Computed values

Formula	Symmetry	Theory	Cell volume per atom [A^3/atom]
Ta-Rh compound TaRh	P21/m	MS0	15.5